Sc$_{4}$Pd$_{4}$SnPb [P4/mbm, tetragonal] was studied in r2SCAN meta-GGA, where its ρ equals 8.018 g/cc, its ⟨d$_{NN}$⟩ equals 2.796 Å, its lattice constant a equals 7.623 Å and its lattice constant c equals 6.639 Å.